CaIrCuH6 (R3m) | r2SCAN meta-GGA | total magnetic moment per atom: 0.00 Bohr magnetons per atom